Computed values

At the r²SCAN level, Y2Pt4AgGa3 in #115 shows a Bader volume averaged over Y sites of 15.4 Å^3, a Bader volume averaged over Pt sites of 23.6 Å^3, a Bader volume averaged over Ag sites of 18.4 Å^3 and a Bader volume averaged over Ga sites of 14.2 Å^3.

According to r²SCAN, Hf5NbZn4 in #123 has a Bader volume averaged over Hf sites of 17.0 Å^3, a Bader volume averaged over Nb sites of 21.3 Å^3 and a Bader volume averaged over Zn sites of 19.0 Å^3.

According to r2SCAN+rVV10, Ba2AgSe3 in Cmcm has a shortest Ag–Se distance of 2.62 Å and a shortest Ba–Se distance of 3.20 Å.

At the r²SCAN level, Co7Sn8 in P2/m shows a heat of formation of 0.08 eV per atom.

According to r²SCAN, BaYPd2Al4 in Amm2 has a 5p orbital population per Ba atom (occupied states) of 5.9, an E_F-referenced center of mass of the occupied Ba 5p partial DOS of -13.47 eV, a 4d orbital population per Y atom (occupied states) of 1.9, an E_F-referenced center of mass of the occupied Y 4d partial DOS of -1.92 eV, a 4d orbital population per Pd atom (occupied states) of 9.3 and an E_F-referenced center of mass of the occupied Pd 4d partial DOS of -3.96 eV.

According to r2SCAN+U, Ca2MnIrO6 in C2/m has a magnetic moment per atom of 0.20 μB/atom.

At the r²SCAN level, Sc2MoRh5B2 in #127 shows a volume-normalized absorption cross section of a small nanosphere in water (400–700 nm) of 9.5 μm²/μm³ and a volume-normalized absorption cross section of a small nanosphere in water (700–1350 nm) of 5.2 μm²/μm³.

At the r2SCAN+rVV10 level, Ba2ZrS4 in #11 shows a calculated direct band gap of 2.73 eV.